Computed values

Calculations on Mo (Im-3m) with LDA yield a DOS near EF (about ±0.2 eV) of 0.625 states/eV per atom and an average Fermi velocity of 8.023 10⁵ m/s.

With GGA-PBEsol, we obtain for PbCdSe₂ (R3m) a computed Eg of 0.9 eV.

Calculations on InGaAlP₃ (Imm2) with GFN1-xTB (tight binding) yield a cell volume per atom of 23 Å3/atom.

In experiments on CsPbCl3 (Pm-3m), a = 5.605 Å (cubic) and the density is 4.168 g/cm³ (cubic perovskite, 323 K, X-ray). Calculations on cubic CsPbCl3 (Pm-3m) with GGA-PBEsol yield a lattice constant a of 5.613 angstrom, a D_calc of 4.192 g/cm^3, an average nearest-neighbor distance of 3.039 angstrom, a shortest Cl nearest-neighbour distance of 2.807 angstrom and a longest center-to-vertex distance in the Cl coordination polyhedron of 2.807 angstrom.